Computed values

DFT (r2SCAN) predicts that C_Sn in ordered inverse spinel Zn2SnO4 (P4122) has a distance from the C atom to its nearest neighbour, O (charge 0) of 1.28 Å and a displacement of the C atom from the lattice site (charge 0) of 1.17 Å.